First-principles data

non-crystalline In-Ga oxide of metal composition In:Ga = 1:5, Ga atom (bonded to 4 O; 2.41 Å from the defect) at an O vacancy holding one H (charge -1; as H on metal; the missing O was bonded to 3 Ga; nearest metals Ga at 1.4 Å, Ga at 1.9 Å, Ga at 2.0 Å, Ga at 3.2 Å and Ga at 3.5 Å) by r2SCAN (remark: such values missed their lab check; a learned potential made the glass; metals trap two of the electrons, and in HSE06 such forms are almost never as stable as charge +1; the sign means little, as η is near 1) -> C_Q(⁷¹Ga) -12.9 MHz, quadrupolar asymmetry 0.90
amorphous In-Ga-Zn-O (In:Ga:Zn = 2:3:1), Ga atom (bonded to 4 O at 1.82 to 1.87 Å), quenched structure 4, no defects by r2SCAN (remark: such values missed their lab check; a learned potential made the glass) -> C_Q(⁷¹Ga) 16.0 MHz, quadrupolar asymmetry 0.78
non-crystalline In-Ga oxide of metal composition In:Ga = 1:2, Ga atom (neighbours O at 1.83, 1.89 and 1.90 Å; H at 1.57 Å; nearest metal Ga at 3.12 Å; 1.57 Å from the defect) at interstitial H (charge -1; as H on metal; nearest metals Ga at 1.6 Å, Ga at 2.2 Å, Ga at 2.6 Å, In at 2.8 Å and Ga at 3.1 Å) by HSE06 on r2SCAN geometries (remark: such values missed their lab check; a learned potential made the glass; usually not the lowest form at this charge) -> C_Q(⁷¹Ga) 19.1 MHz, quadrupolar asymmetry 0.15
amorphous Ga-Zn oxide (Ga:Zn = 2:1), Ga atom (bonded to 4 O; 3.60 Å from the defect) at an O vacancy holding one H (charge -1; as H on metal; the missing O was bonded to 3 Ga; nearest metals Ga at 1.5 Å, Ga at 1.7 Å, Ga at 2.1 Å, Zn at 3.6 Å and Ga at 3.6 Å) by LAK on r2SCAN geometries (remark: such values missed their lab check; a learned potential made the glass; metals trap two of the electrons) -> C_Q(⁷¹Ga) -11.7 MHz